Calculated properties

- NbW2Se2S3Cl (Pm, No. 6): HSE06+D3 volume 18.0 Å³ per atom
- Sr21B6N20 (Pm, No. 6): r²SCAN volume 17.9 Å³ per atom
- Cu2ZnTiO4 (P2/m): r²SCAN volume 11.4 Å³ per atom
- V11O17 (R-3m): r²SCAN volume 12.8 Å³ per atom
- Ti3C2N (Immm, No. 71): r²SCAN volume 9.9 Å³ per atom
- Ba2CeNbN4 (P4/nmm, No. 129): r²SCAN volume 18.9 Å³ per atom
- BaPtSb (P213): r²SCAN volume 30.0 Å³ per atom
- CsLa2PS2 (P-3m1, No. 164): r²SCAN+rVV10 volume 30.8 Å³ per atom